DFT results

Q: What does DFT-HSE06 give for In4Ga3N7 (R3m)?
A: The theoretical band-gap energy is 1.0 eV.

Task: estimate the DFT-HSE06 result for BaAlGaSn2 (I-4m2) (on the lattice of BaMgGaSn2).
Answer: theoretical band-gap energy 0.0 eV